At the TM level, Mg2TiRh4In [P4/mmm, No. 123] shows a density of states within about 0.4 eV of the Fermi energy of 0.281 states/eV per atom.